Simulation summary

Compound; Case; Theory; Remark; Cu 2p3/2 core-level binding energy (CLBE, Fermi-level reference, aligned to one measured peak) [eV]; Cu 2p3/2 CLS relative to the substrate component [eV]
bare (111)-oriented copper surface; "surface Cu atom (bonded to 9 Cu, and to O of the adsorbate; 0.1 Å above the adsorbate-free surface's top heavy atom; one of 3 alike) beside intact adsorbed HO2, surface concentration Γ = 1.14 nm⁻²"; RPBE ΔSCF on r2SCAN+rVV10 geometries; at best metastable, as a reacted form is lower; 932.44; -0.37